{"compound": "Ga2ScAlSe6", "space_group": "R3", "method": "PET-MAD-S 1.6+D3(BJ) (machine-learned potential)", "formation energy [eV atom⁻¹]": -0.9}
{"compound": "ordered Sn₀.₂₅Ge₀.₇₅F₂", "space_group": "C2, monoclinic", "method": "SevenNet-0 (machine-learned potential)", "formation energy [eV atom⁻¹]": -2.1}
{"compound": "sapphire (alumina)", "method": "LDA", "formation energy [eV atom⁻¹]": -3.4, "measured": "formation enthalpy = -1677 kJ/mol (α)"}
{"compound": "RuCoNi", "space_group": "P3m1, trigonal", "method": "vdW-DF-cx", "remark": "doubtful: it includes the strain energy of another functional's geometry", "formation energy [eV atom⁻¹]": 0.2}
{"compound": "ordered BeZn₂Te₁.₅Se₁.₅", "space_group": "Cm, monoclinic", "method": "PBE+D3", "remark": "doubtful: it includes the strain energy of another functional's geometry", "formation energy [eV atom⁻¹]": -0.5}
{"compound": "rhombohedral zinc indium sulfide", "space_group": "R3m, rhombohedral", "method": "r2SCAN+D3(BJ)", "formation energy [eV atom⁻¹]": -0.8}
{"compound": "Y₃In₂Al₃N₈", "space_group": "Cm, monoclinic", "method": "PBE", "remark": "doubtful: it includes the strain energy of another functional's geometry", "formation energy [eV atom⁻¹]": -0.8}
{"compound": "ordered Si₀.₅Ge₀.₅", "space_group": "Pm, monoclinic", "method": "PET-OMAD-S (machine-learned potential)", "formation energy [eV atom⁻¹]": 0.0}
{"compound": "CoCu₂Ti", "space_group": "P4mm, tetragonal", "method": "PBEsol", "formation energy [eV atom⁻¹]": -0.1}
{"compound": "ordered InAs₀.₂₅Sb₀.₇₅", "space_group": "Amm2, orthorhombic", "method": "PBE", "formation energy [eV atom⁻¹]": -0.1}
{"compound": "MgLaTl", "space_group": "P6̄2m, hexagonal", "method": "LAK", "remark": "doubtful: it includes the strain energy of another functional's geometry", "formation energy [eV atom⁻¹]": -0.4}
{"compound": "PdSeS", "space_group": "P21/c", "method": "PET-MAD-S 1.6 (machine-learned potential)", "remark": "doubtful: it relaxed to a cell whose proportions differ from the given one's by over 8%", "formation energy [eV atom⁻¹]": -0.3}